Simulation summary

* clean tungsten (110) surface, reaction Hf(NO3)4 → HfN4O12* (with its ring open) at a full inhibitor layer of acetylacetone (enol) (bound by Hacac → C5H7O2* + ½ H2; 2.7 per nm²), 1.48 nm² cell, gas at 10 Pa: transition-state theory on rev-vdW-DF2//r2SCAN+rVV10 (remark: not checked against measurements; an upper limit; other bonds change too; with estimated vibrations) log10(net TOF / s⁻¹) at 150 °C, without competing reactions 4.1, log10(net TOF / s⁻¹) at 250 °C, without competing reactions 4.0, log10(net TOF / s⁻¹) at 350 °C, without competing reactions 4.0
* Si$_2$N$_2$O (Cmc2$_1$), pair made of oxygen on the nitrogen site and the silicon vacancy, charge -2, spin 1/2, about C1 symmetry, nucleus: Si with 3 N at 1.64 to 1.77 Å and 1 O at 1.65 Å, 3.08 Å from the atom with the most spin: r2SCAN on HSE06 geometries integrated spin magnetization in the atom's Voronoi volume -0.002 electrons
* gas-phase reaction LaCl2(NEtMe) → LaCl2 + NEtMe: a collision-limit estimate on PBE0-D3(BJ) (remark: not checked against measurements) upper-limit estimate of log10(k$_∞$ / s⁻¹) at T = 200 °C -20.2, upper-limit estimate of log10(k$_∞$ / s⁻¹) at T = 300 °C -13.3, upper-limit estimate of log10(k$_∞$ / s⁻¹) at T = 400 °C -8.4
* monoclinic ZrO$_2$ (P2$_1$/c), oxygen interstitial, charge -1, spin 1/2, about C1 symmetry, nucleus: Zr with 8 O at 2.08 to 2.33 Å, 2.11 Å from the atom with the most spin: PBEsol on HSE06 geometries (remark: this charge is never the stable one) ⁹¹Zr nuclear quadrupole coupling constant (NQCC) 25.2 MHz, integrated spin magnetization in the atom's Voronoi volume -0.013 electrons
* beta-Si$_3$N$_4$ (P6$_3$/m), osmium at the silicon position, net spin 2 μB at charge -4 and 1 μB at charge -5, in a metastable form at charge -4: DD-r2SCAN (remark: one charge is never the lowest (negative U); an unsure charge correction; such values missed their lab check) emission bandwidth at 0 K for electron capture by a center of charge -4 0.53 eV, free-to-bound emission linewidth at 0 K (hole capture in charge state -5) 0.51 eV
* Si$_{0.75}$Ge$_{0.25}$(001)-2×1 with H surface coverage, in-plane lattice constant fixed to that of Si (ε = −1.0%), reaction Si3H8(g) + H* → SiH3* + Si2H6(g) (exchange with a surface group; the molecule's Si atom gives one of its own H atoms to the leaving group, and takes the surface's) at a surface Si atom, 2.36 nm² cell: r2SCAN+rVV10 (remark: not checked against measurements; one random arrangement of the alloy) binding energy before reaction (negative if bound) -0.43 eV, reaction energy ΔE, separated reactants → separated products -0.23 eV, E(adsorbed products) − E(separated reactants), before desorption -0.48 eV, desorption energy of the volatile product 0.25 eV
* the gas-phase dissociative electron attachment e⁻ + BH3(py) → BH2(py) + H⁻, py: pyridine: CCSD(T)//ωB97X-D3(BJ) (remark: not checked against measurements) reaction threshold energy from thermochemistry at 0 K 2.30 eV
* α-cristobalite SiO2(101) with 4.9 single silanols per nm², band of the O-C stretch of CH3 bonded to O (mixed with the skeletal bend at Si bonded to C and three O; 2 modes per cell) at the reacting site after the step O-H* + SiPh(OMe)3 → O-SiPh(OMe)2* + MeOH, 1.6 nm² cell: r2SCAN+rVV10 (remark: such values missed their lab check in r2SCAN+rVV10; the product may have lower forms) intensity-weighted centroid of the harmonic frequencies 1089 cm^-1, harmonic band position after H → D exchange 1103 cm^-1
* atomic Si on the Si-terminated Mo$_5$Si$_3$(110) surface, 1.01 nm² cell: RPBE//rev-vdW-DF2 (remark: not checked against measurements) E$_{form}$ per adsorbate (mean, 1.0 nm⁻², reference states SiH$_4$(g), H$_2$(g)) 0.18 eV, E$_{form}$ per adsorbate (mean, 4.0 nm⁻², reference states SiH$_4$(g), H$_2$(g)) -0.13 eV, E$_{form}$ per adsorbate (mean, 6.0 nm⁻², reference states SiH$_4$(g), H$_2$(g)) -0.12 eV, E$_{form}$ per adsorbate (mean, 8.0 nm⁻², reference states SiH$_4$(g), H$_2$(g)) -0.05 eV, E$_{form}$ per adsorbate (mean, 11.9 nm⁻², reference states SiH$_4$(g), H$_2$(g)) 0.01 eV, E$_{form}$ per adsorbate (mean, 13.9 nm⁻², reference states SiH$_4$(g), H$_2$(g)) 0.06 eV
* gas-phase DI channel e⁻ + SiCl$_2$I → 2e⁻ + SiCl$_2$⁺ + I: CCSD(T)//ωB97X-D3(BJ) (remark: not checked against measurements) reaction threshold energy from thermochemistry at 0 K 10.92 eV
* gas-phase reaction Ir(MeCp)(chd) + H2 → IrH(chd) + MeCpH, chd: 1,3-cyclohexadiene: CCSD(T)//PBE0-D3(BJ) (remark: not checked against measurements; the saddle lies below the separated products; oxidative addition wasn't searched) H$_{TS}$ − ΣH(separated reactants) at 298 K, one step 154.0 kJ/mol
* reaction AlH3(N(CH3)3)* → AlH3* + N(CH3)3* on Al-terminated θ-CuAl2(001) precovered with 1.1 acac per nm², 1.83 nm² cell, acac: acetylacetonate: rev-vdW-DF2 (remark: this method missed its lab check on clean surfaces' barriers; only an estimate, as no saddle converged; the clean surface's cell may differ in width) change in apparent activation energy relative to the clean surface, both measured from the gas phase 0.27 eV